Ni-doped Σ13 (431)[1̄11] symmetric tilt GB in fcc Cu, solute coverage 1.02 atoms/nm²; r²SCAN (remark: this method missed its lab check; the solute's site lies off the boundary plane); segregation energy from its most stable site in bulk Cu (negative if bound) (most stable site) 0.02 eV
Ru diffusion along the coincidence interface of Cu(111) with two sheets of graphene, graphene strained by -1.5% and -1.5% to fit a 12:13 surface-cell match at 16.1° rotation; rev-vdW-DF2 (remark: the same calculation in r2SCAN missed its lab check; an idealized interface); segregation energy from its most stable site in bulk Cu (negative if bound) 0.14 eV